Computed values

MoW3S8 [Imm2, No. 44], +1.6% biaxial strain in the (001) plane by MACE-MPA-0+D3(BJ) (machine-learned potential) → average volume per atom 18.4 Å³/atom